formula, symmetry, system, functional, remark, result
Zn₃Sb₂, #137, -, LDA, -, density of states within about 0.4 eV of the Fermi level 0.139 states/eV per atom
Ta₃Al₂C₃Si₂, #160, +0.75% biaxial strain in the (10-10) plane, PBEsol, -, volume 12.9 Å³ per atom
2H-NbS2, P63/mmc, at 0.5 GPa, LDA (VWN), -, density of states within about 0.2 eV of the Fermi level 0.880 states/eV per atom
ordered Sn₀.₂₅Si₀.₂₅Ge₀.₅, #115, -3% uniaxial strain along [100], LDA, without LO-TO splitting, highest zone-center phonon frequency 380 cm⁻¹